{"compound": "hexagonal Ga₃Ni₂RuSc₃", "space_group": "No. 189", "system": "99Ru Mössbauer spectrum", "method": "r2SCAN meta-GGA", "Ru IS vs. Ru metal [mm/s]": -0.34, "Mössbauer quadrupole coupling of ruthenium [mm/s]": 0.56, "Vzz at the Ru nucleus [×10²¹ V/m²]": 7.23, "Ru quadrupolar asymmetry parameter ηQ": 0.00}
{"compound": "tetragonal F₂RuY₂", "space_group": "No. 139", "system": "99Ru Mössbauer spectrum", "method": "r2SCAN meta-GGA", "Ru IS vs. Ru metal [mm/s]": -0.04, "Mössbauer quadrupole coupling of ruthenium [mm/s]": 0.92, "Vzz at the Ru nucleus [×10²¹ V/m²]": 11.9, "Ru quadrupolar asymmetry parameter ηQ": 0.00}